Computed values

HSE06 hybrid DFT predicts that magnesium metasilicate post-perovskite (Cmcm, no. 63) has a theoretical smallest direct gap of 7.03 eV and a theoretical SOC-corrected band gap of 7.02 eV. Experimentally, MgSiO3 (enstatite, Pbca) has a band gap of 8.8 eV (300 K, normal-incidence specular reflectance).